Calculated properties

1. alpha-quartz SiO2 in P3221, Mg on Si's site next to interstitial Li, net spin 1 μB at charge +2 and 2 μB at charge +1, in a metastable form at charge +1: DFT-HSE06 (remark: it has rearranged away from the named sites; the same atoms are lower as another defect; a lower electronic state was found; such values missed their lab check) structural relaxation energy of the q = +1 state from the atomic positions of the q = +2 state 4.74 eV